Simulation summary

crystal, symmetry, system, functional, remark, result, lab value
V3Se5, "C2/m, monoclinic", -, r2SCAN+rVV10, -, V/N 20.2 Å3/atom, -
SmAgUO5, P21/c, -, r²SCAN, 4f moments left out, total magnetic moment per atom 0.00 μB per atom, -
ScTi2CN2, "Immm, orthorhombic", -, the RPA on formation and cohesion (on r2SCAN's orbitals), from hcp Ti, RPA formation energy -1.54 eV/atom, -
GeV2Se5, "R-3m, rhombohedral", -, r2SCAN+rVV10, -, crystal density 5.46 g/cm³; formation energy with respect to competing phases 148 meV per atom; atomisation energy per atom 4.03 eV/atom; N(EF) 0.21 per eV per atom, -
ScTi4Co3Pd12 (10-11), "R3m, rhombohedral", -, r²SCAN, -, surface energy γ 1.95 J m-2, -
As2TeS2 (010), "Cm, monoclinic", -, r2SCAN+rVV10, perhaps lowered by a distortion, surface energy γ 0.48 J m-2, -
Nb3Pd, Pm-3n, (110) surface, r²SCAN, -, surface energy γ 2.59 J m-2, -
ScMoO2, "C2/c, monoclinic", -, spin-polarised G₀W₀@HSE06, -, height of the lowest empty d state above the conduction band bottom from one-shot GW on top of HSE06 1.05 eV, -
ScGaO, R-3m, -, r²SCAN, -, crystal density 4.61 g/cm³; formation energy with respect to competing phases 194 meV per atom; atomisation energy per atom 5.41 eV/atom; N(EF) 0.09 per eV per atom, -
MnAlZrO5, "Cmc21, orthorhombic", -, r2SCAN+U, -, crystal density 4.44 g/cm³; formation energy with respect to competing phases 88 meV per atom, -
alpha-dibismuth trimolybdenum dodecaoxide, -, -, r2SCAN+rVV10, -, crystal density 6.37 g/cm³; formation energy with respect to competing phases -6 meV per atom; atomisation energy per atom 5.32 eV/atom, "density 5.95 g/cm³ (monoclinic, 298 K)"
Li3B4O6N, "R3, rhombohedral", -, HSE, -, computed minimum direct band gap 8.96 eV, -